r2SCAN+rVV10 run on free-standing (101) slab of tetragonal (P42/nmc) ZrO2 with 2 cation layers, planes indexed using lattice constants 3.6, 3.6, 5.2 Å, after adsorption of 4 H2O on each face of the 45 Å² cell (remark: not checked against measurements) finished: mean cation Bader charge QB in cation layer 1 from the surface, averaged over the upper and lower faces = 2.69 e
r2SCAN+rVV10 run on free-standing HfO2 slab (parent phase: monoclinic P21/c, orientation: (010), cation layers: 6), 2 H2O adsorbed on each surface per 26 Å² cell (remark: not checked against measurements) finished: mean cation Bader charge QB in cation layer 1 from the surface, averaged over the upper and lower faces = 2.67 e, mean cation Bader charge QB in cation layer 2 from the surface, averaged over the upper and lower faces = 2.65 e, mean cation Bader charge QB in cation layer 3 from the surface, averaged over the upper and lower faces = 2.65 e